DFT results

SrTiO$_{3}$-based perovskite alloy with 2 Bi on the Sr sublattice and 2 Sc on the Ti sublattice per 8 formula units, one quasi-random cell, stress-free, space group Cc, pseudocubic axes a ≤ b ≤ c, single domain at 0 K and fixed strain by r2SCAN+rVV10 with PBEsol's Born charges and ε∞ (remark: this method missed its lab check; seems to include a switch that may be irreversible; the cell is polar, so this may be a frozen ferroelectric's response; omits the quantum motion that keeps real SrTiO3 non-polar) => permittivity between fields of ±1 MV/cm (along a) 226, polarization induced by 1 MV/cm (along a, in the stiffer sense) 7.25 μC/cm², energy density stored at 1 MV/cm (along a, in the stiffer sense) 3.35 J/cm³, polarization induced by 1 MV/cm (along a, in the softer sense) 32.61 μC/cm², energy density stored at 1 MV/cm (along a, in the softer sense) 3.62 J/cm³
BaO in the rock-salt structure with Ca occupying 2 of the 16 Ba sites in the cell, one quasi-random cell, stress-free, space group Fmm2, pseudocubic axes a ≤ b ≤ c, single domain at 0 K and fixed strain by DFT-LDA (remark: not checked against measurements; functionals disagree on whether it's polar; the cell is polar, so this may be a frozen ferroelectric's response) => permittivity between fields of ±1 MV/cm (along b) 103, polarization induced by 1 MV/cm (along b) 9.07 μC/cm², energy density stored at 1 MV/cm (along b) 2.61 J/cm³
anatase-type TiO$_{2}$–ZrO$_{2}$ superlattice with (100) stacking, 3 and 1 cation planes in turn, stress-free, space group P21/m, the ideal anatase cell's axes, single domain at 0 K and fixed strain by GGA-PBEsol (remark: the same calculation in r2SCAN+rVV10 missed its lab check) => permittivity between fields of ±1 MV/cm (normal to the layers) 101, polarization induced by 1 MV/cm (normal to the layers) 8.90 μC/cm², energy density stored at 1 MV/cm (normal to the layers) 4.38 J/cm³
perovskite cell of 8 SrTiO$_{3}$ units with 1 of its strontium atoms replaced by lead, stress-free, space group R3, pseudocubic axes a ≤ b ≤ c, single domain at 0 K and fixed strain by r2SCAN+rVV10 with PBEsol's Born charges and ε∞ (remark: this method missed its lab check; seems to include a switch that may be irreversible; the cell is polar, so this may be a frozen ferroelectric's response; omits the quantum motion that keeps real SrTiO3 non-polar) => permittivity between fields of ±1 MV/cm (along c) 284, polarization induced by 1 MV/cm (along c, in the stiffer sense) 11.35 μC/cm², energy density stored at 1 MV/cm (along c, in the stiffer sense) 4.80 J/cm³, polarization induced by 1 MV/cm (along c, in the softer sense) 38.80 μC/cm², energy density stored at 1 MV/cm (along c, in the softer sense) 5.62 J/cm³
perovskite BaZrO$_{3}$ with 1 In and 1 Ta both substituting for Zr per 8 formula units, lowest arrangement found, stress-free, space group P-1, pseudocubic axes a ≤ b ≤ c, single domain at 0 K and fixed strain by DFT-LDA (remark: not checked against measurements; its symmetry isn't settled) => permittivity between fields of ±1 MV/cm (along a) 51.2, polarization induced by 1 MV/cm (along a) 4.45 μC/cm², energy density stored at 1 MV/cm (along a) 2.21 J/cm³
halite-structure MgO with 1 Ti plus 2 Li on the Mg sublattice, 16 formula units per cell, lowest arrangement found, stress-free, space group I4/mmm, pseudocubic axes a ≤ b ≤ c, single domain at 0 K and fixed strain by DFT-LDA (remark: not checked against measurements; r2SCAN+rVV10 misses the rise in permittivity seen in real (Be,Mg)O films) => permittivity between fields of ±1 MV/cm (along c) 12.8, polarization induced by 1 MV/cm (along c) 1.05 μC/cm², energy density stored at 1 MV/cm (along c) 0.52 J/cm³
perovskite cell of 8 BaZrO$_{3}$ units with 1 of its barium atoms replaced by zinc, stress-free, space group P1, pseudocubic axes a ≤ b ≤ c, single domain at 0 K and fixed strain by DFT-LDA (remark: not checked against measurements; the cell is polar, so this may be a frozen ferroelectric's response) => permittivity between fields of ±1 MV/cm (along a) 35.3, polarization induced by 1 MV/cm (along a) 3.03 μC/cm², energy density stored at 1 MV/cm (along a) 1.52 J/cm³
SrTiO$_{3}$-based perovskite alloy with 6 Nd on the Sr sublattice and 6 Al on the Ti sublattice per 8 formula units, one quasi-random cell, stress-free, space group Amm2, pseudocubic axes a ≤ b ≤ c, single domain at 0 K and fixed strain by DFT-LDA (remark: not checked against measurements; omits the quantum motion that keeps real SrTiO3 non-polar) => permittivity between fields of ±1 MV/cm (along a) 29.8, polarization induced by 1 MV/cm (along a) 2.55 μC/cm², energy density stored at 1 MV/cm (along a) 1.27 J/cm³
NaTaO$_{3}$ (perovskite), (110) film at 0% biaxial strain, space group P-1, pseudocubic axes a ≤ b, single domain at 0 K and fixed strain by DFT-LDA (remark: the same calculation in r2SCAN+rVV10 missed its lab check; the soft mode is very sensitive to the pseudopotentials) => permittivity between fields of ±1 MV/cm (normal to the film) 107, polarization induced by 1 MV/cm (normal to the film) 9.39 μC/cm², energy density stored at 1 MV/cm (normal to the film) 4.52 J/cm³
LaLuO$_{3}$ (perovskite), (110) film at -2% biaxial strain, space group Pnma, pseudocubic axes a ≤ b, single domain at 0 K and fixed strain by DFT-LDA (remark: not checked against measurements) => permittivity between fields of ±1 MV/cm (normal to the film) 24.7, polarization induced by 1 MV/cm (normal to the film) 2.10 μC/cm², energy density stored at 1 MV/cm (normal to the film) 1.04 J/cm³
perovskite BaTiO3 with 1 Zn for Ti and 2 Nb for Ti in 8 formula units, lowest arrangement found, stress-free, space group Cm, pseudocubic axes a ≤ b ≤ c, single domain at 0 K and fixed strain by DFT-LDA (remark: the same calculation in r2SCAN+rVV10 missed its lab check; the cell is polar, so this may be a frozen ferroelectric's response) => permittivity between fields of ±1 MV/cm (along c) 87.2, polarization induced by 1 MV/cm (along c, in the stiffer sense) 6.55 μC/cm², energy density stored at 1 MV/cm (along c, in the stiffer sense) 3.00 J/cm³, polarization induced by 1 MV/cm (along c, in the softer sense) 8.72 μC/cm², energy density stored at 1 MV/cm (along c, in the softer sense) 4.27 J/cm³
rutile TiO2 with 1 Y for Ti and 1 Cl for O in 16 formula units, lowest arrangement found, stress-free, space group Cm, the ideal rutile cell's axes a ≤ b, single domain at 0 K and fixed strain by GGA-PBEsol (remark: the same calculation in r2SCAN+rVV10 missed its lab check; the rutile cell can't hold a distortion that may lower it; the cell is polar, so this may be a frozen ferroelectric's response; undoped rutile TiO2 comes out much too soft) => permittivity between fields of ±1 MV/cm (along b) 117, polarization induced by 1 MV/cm (along b, in the stiffer sense) 10.06 μC/cm², energy density stored at 1 MV/cm (along b, in the stiffer sense) 4.32 J/cm³, polarization induced by 1 MV/cm (along b, in the softer sense) 10.51 μC/cm², energy density stored at 1 MV/cm (along b, in the softer sense) 4.55 J/cm³
anatase TiO$_{2}$ co-doped with 1 Pb substituting for Ti and 2 interstitial H per 16 formula units, lowest arrangement found, stress-free, space group C2, the ideal anatase cell's axes a ≤ b, single domain at 0 K and fixed strain by DFT-LDA (remark: the same calculation in r2SCAN+rVV10 missed its lab check) => permittivity between fields of ±1 MV/cm (along b) 39.4, polarization induced by 1 MV/cm (along b, in the stiffer sense) 3.38 μC/cm², energy density stored at 1 MV/cm (along b, in the stiffer sense) 1.68 J/cm³, polarization induced by 1 MV/cm (along b, in the softer sense) 3.42 μC/cm², energy density stored at 1 MV/cm (along b, in the softer sense) 1.71 J/cm³
Ca-doped Sr$_{5}$Ti$_{4}$O$_{13}$ (Ruddlesden-Popper phase, 2 Sr replaced per 2 formula units), lowest arrangement found, stress-free, space group Cc, the ideal Ruddlesden-Popper cell's axes a ≤ b, single domain at 0 K and fixed strain by DFT-LDA (remark: the same calculation in r2SCAN+rVV10 missed its lab check; the cell is polar, so this may be a frozen ferroelectric's response) => permittivity between fields of ±1 MV/cm (along b) 120, polarization induced by 1 MV/cm (along b, in the stiffer sense) 10.39 μC/cm², energy density stored at 1 MV/cm (along b, in the stiffer sense) 4.53 J/cm³, polarization induced by 1 MV/cm (along b, in the softer sense) 10.73 μC/cm², energy density stored at 1 MV/cm (along b, in the softer sense) 4.79 J/cm³